Calculated properties

cleavage of Si3H8* into SiH3SiH2SiH2* and H* on the (100) face of Co/Si-terminated CoSi predosed with 2.6 acac per square nanometre, 1.56 nm² cell, acac: acetylacetonate / rev-vdW-DF2 (remark: this method missed its lab check on clean surfaces' barriers; the clean surface's cell may differ in width; the clean surface's value is doubtful) / energy of the transition state less that on the clean surface, both relative to the gas 2.37 eV
ferroelectric Pca2_1 ZrO2(001) film sandwiched between Ti-terminated TiN(111) electrodes under short-circuit conditions, 8 cation planes thick, rock-salt TiN strained to fit the film, abrupt single-domain model, polarization counted from cubic fluorite, with 1/2 O added for each outermost cation at its top interface, polarized away from the top interface / RPBE on r²SCAN+rVV10 geometries (remark: not checked against measurements; a band edge is near the Fermi level in r2SCAN+rVV10, so carriers may spill into the film; electrons in the film probably pin an interface's barrier; a band edge is near the Fermi level in r2SCAN+rVV10, so carriers may spill into the film in the reference capacitor; electrons in the film probably pin an interface's barrier in the reference capacitor) / shift of the top interface's electron barrier from the stoichiometric interface's -0.24 eV